First-principles data

At the DFT (r2SCAN) level, Ni6IrZn2 [C2/m, No. 12] shows a net spin moment of 0.00 μ_B/atom.